With TASK, we obtain for O vacancy in the vicinity of the a-InGaZn4O7/a-HfO2 interface (2.7 Å from interface 1 on the amorphous InGaZn4O7 side) (remark: one site in one model; shallow levels aren't counted; includes a wider rearrangement of the stack; a lower structure may be missing) a charge state stable throughout the band gap of amorphous InGaZn4O7 of 2 e.

With HISS, we obtain for Al_Zn near the a-Al2O3/a-InGaZn4O7 interface (within a-InGaZn4O7, 6.9 Å beyond interface 2, first shell of 4 O) (remark: one site in one model; shallow levels aren't counted) a charge state stable throughout the band gap of amorphous InGaZn4O7 of 1 e.